Simulation summary

We ran PBEsol on rescaled r2SCAN geometries on the boron interstitial (B_i) in TaC (space group Fm-3m) (p(B2H6) = p(H2) = 1 bar, assuming no compound formation) (remark: not checked against measurements) and found that its log10 of the solubility in B atoms per host atom (100 °C) is -42.5, its log10 of the solubility in B atoms per host atom (400 °C) is -21.1 and its log10 of the solubility in B atoms per host atom (800 °C) is -11.1.